r2SCAN+rVV10 gives WSe2 in P6_3/mmc (2H, (0001)[2-1-10] shear, all other stress components relaxed) a minimum eigenvalue of the acoustic tensor at 6.1% shear strain of 2.7 GPa.

DFT (r2SCAN) predicts that Pt2Si in I4/mmm (under (011)[11-1] shear, all other stress components relaxed) has a minimum eigenvalue of the acoustic tensor at 5.2% shear strain of 5.8 GPa.

DFT (r2SCAN) gives Nb in Im-3m (in shear on (112) along [11-1], other stresses relaxed) (remark: the structure may change to another form before the highest stress) a minimum eigenvalue of the acoustic tensor at 17.5% shear strain of 14.6 GPa and a minimum eigenvalue of the acoustic tensor at 28% shear strain of 5.4 GPa.

DFT (r2SCAN) predicts that RuSi in Pm-3m (under a constant hydrostatic pressure of 8 GPa, in tension along [111], other stresses relaxed, stress and strain counted from the hydrostatic state) has an effective elastic modulus of the slowest sound wave at tensile strain ε = 5% of 92.6 GPa and an effective elastic modulus of the slowest sound wave at tensile strain ε = 7.5% of 83.6 GPa.

DFT (r2SCAN) predicts that ZrO2 in P2_1/c (monoclinic baddeleyite phase, a < b < c, β = 99°, [010] tension, all other stress components relaxed) has an effective elastic modulus of the slowest sound wave at tensile strain ε = 10% of 47.2 GPa.

DFT (r2SCAN) gives WC in P-6m2 (WC-type phase, stretched in the [2-1-13] direction under uniaxial stress conditions) (remark: past the first instability in r2SCAN) an effective elastic modulus of the slowest sound wave at tensile strain ε = 15% of -133.1 GPa.

DFT (r2SCAN) predicts that VSi2 in P6_222 (C40-type structure, tensile axis [10-10], uniaxial stress state) has an effective elastic modulus of the slowest sound wave at tensile strain ε = 12.5% of 48.8 GPa.

DFT (r2SCAN) gives AlMo3 in Pm-3n (Cr3Si-type, (001)[010] shear, other stress components relaxed) a minimum eigenvalue of the acoustic tensor at 28% shear strain of 26.0 GPa.

DFT (r2SCAN) gives Al2Pt in Fm-3m (fluorite, under uniaxial compressive stress in the [110] direction) an effective elastic modulus of the slowest sound wave at a compressive strain of 4% of 12.3 GPa and an effective elastic modulus of the slowest sound wave at a compressive strain of 5% of 11.1 GPa.

r2SCAN+rVV10 predicts that HfS2 in P-3m1 (1T phase, [2-1-10] uniaxial tensile loading, remaining stresses relaxed to zero) (remark: past the first instability in r2SCAN+rVV10) has an effective elastic modulus of the slowest sound wave at tensile strain ε = 15% of 4.7 GPa and an effective elastic modulus of the slowest sound wave at tensile strain ε = 22.5% of 5.7 GPa.

DFT (r2SCAN) gives ZnS in P63mc (wurtzite structure, in tension along [0001], other stresses relaxed) an effective elastic modulus of the slowest sound wave at tensile strain ε = 12.5% of 17.8 GPa.

DFT (r2SCAN) gives Al3Sc in Pm-3m (L12 structure, under a constant hydrostatic pressure of 4 GPa, in tension along [111], other stresses relaxed, stress and strain counted from the hydrostatic state) an effective elastic modulus of the slowest sound wave at tensile strain ε = 10% of 41.1 GPa and an effective elastic modulus of the slowest sound wave at tensile strain ε = 15% of 18.4 GPa.

DFT (r2SCAN) predicts that Ru in Fm-3m (in shear on (001) along [100], other stresses relaxed) has a minimum eigenvalue of the acoustic tensor at 3.5% shear strain of 116.0 GPa.

DFT (r2SCAN) gives CdS in F-43m (under uniaxial tension along [111], all other stress components relaxed) an effective elastic modulus of the slowest sound wave at tensile strain ε = 15% of 5.8 GPa.

DFT (r2SCAN) predicts that TaSi2 in P6_222 (C40-type structure, tensile axis [0001], uniaxial stress state) (remark: past the first instability in r2SCAN) has an effective elastic modulus of the slowest sound wave at tensile strain ε = 17.5% of 32.9 GPa.